ordered InGaS1.5Te1.5, ultrathin sheet
functional: r²SCAN+SOC
remark: doubtful
ionization energy: 5.3 eV